Computed values

crystal & space group & theory & remark & energy of mixing from TaGa and VGa in the Cmcm structure [meV/atom] \\
\hline
Ga₂TaV & Pm & r2SCAN+rVV10+SOC & doubtful: it includes the strain energy of another functional's geometry & 92.18 \\